DFT results

Q: What does r2SCAN+U give for triclinic MnCuBO3 [P1, #1]?
A: The largest atomic moment is 4.03 μB, the magnetisation is 0.00 T and the lead of parallel spins over the best other order is -28 meV per magnetic atom.

Q: What does r²SCAN give for hexagonal Mn3Nb3Si2B [P-62m, #189]?
A: The largest atomic moment is 2.61 μB, the magnetisation is 0.00 T, the size of the spin polarisation at Fermi level is 0.00 % and the lead of parallel spins over the best other order is -67 meV per magnetic atom.

Task: estimate the r²SCAN result for cubic Ga2FeLi [Fm-3m, #225].
Answer: largest atomic moment 2.51 μB, magnetisation 0.00 T, size of the spin polarisation at Fermi level 0.00 % and lead of parallel spins over the best other order -73 meV per magnetic atom

Task: estimate the r2SCAN+U result for triclinic Tc6Ti2Mn3Cu3Ca2O24 [P1, #1].
Answer: largest atomic moment 4.07 μB, magnetisation 0.11 T and lead of parallel spins over the best other order -150 meV per magnetic atom

Q: What does r2SCAN+rVV10 give for triclinic CuAuO4Se [P-1, #2]?
A: The largest atomic moment is 0.65 μB, the magnetisation is 0.00 T and the lead of parallel spins over the best other order is -40 meV per magnetic atom.

Q: What does r²SCAN give for tetragonal MnMoSmGe2 [P4/nmm, #129] (remark: 4f moments left out)?
A: The largest atomic moment is 3.58 μB, the magnetisation is 0.00 T, the size of the spin polarisation at Fermi level is 0.00 % and the lead of parallel spins over the best other order is -123 meV per magnetic atom.

Task: estimate the r²SCAN result for Cr4B [P4/mcc].
Answer: largest atomic moment 2.56 μB, magnetisation 0.00 T, size of the spin polarisation at Fermi level 0.00 % and lead of parallel spins over the best other order -31 meV per magnetic atom

Q: What does r²SCAN give for Ag2CrSi [P4mm]?
A: The largest atomic moment is 3.17 μB, the magnetisation is 0.04 T and the size of the spin polarisation at Fermi level is 6 %.

Q: What does r2SCAN+U give for rhombohedral RuScNi2Ba4O12 [R3m, #160]?
A: The largest atomic moment is 1.44 μB, the magnetisation is 0.00 T and the lead of parallel spins over the best other order is -12 meV per magnetic atom.

Task: estimate the r2SCAN+rVV10 result for Ag2BiGeO5 [P-1].
Answer: largest atomic moment 0.41 μB, magnetisation 0.00 T and lead of parallel spins over the best other order -8 meV per magnetic atom

Task: estimate the r²SCAN result for monoclinic Zr3CoS6 [Cm, #8] (remark: the magnetic order is undecided).
Answer: largest atomic moment 1.39 μB and size of the spin polarisation at Fermi level 93 %

Q: What does r²SCAN give for monoclinic Zn7Mn2Mg3K3SbP8 [Cm, #8]?
A: The largest atomic moment is 3.99 μB, the magnetisation is 0.00 T and the lead of parallel spins over the best other order is -120 meV per magnetic atom.

Task: estimate the r²SCAN result for VPd6Sn [P4/mmm].
Answer: largest atomic moment 1.70 μB, magnetisation 0.00 T, size of the spin polarisation at Fermi level 0.00 % and lead of parallel spins over the best other order -18 meV per magnetic atom

Task: estimate the HSE result for triclinic Fe2NiSiO6 [P-1, #2].
Answer: largest atomic moment 3.94 μB, magnetisation 0.22 T and lead of parallel spins over the best other order -125 meV per magnetic atom

Task: estimate the r²SCAN result for tetragonal Al10Co3Fe7 [P4/mmm, #123].
Answer: largest atomic moment 2.19 μB, magnetisation 0.00 T, size of the spin polarisation at Fermi level 0.00 % and lead of parallel spins over the best other order -58 meV per magnetic atom

Task: estimate the GGA-PBEsol result for monoclinic Pd7Ni2Te [C2/m, #12] (remark: the magnetic order is undecided).
Answer: largest atomic moment 0.85 μB, magnetisation 0.18 T, size of the spin polarisation at Fermi level 51 % and lead of parallel spins over the best other order 0.0 meV per magnetic atom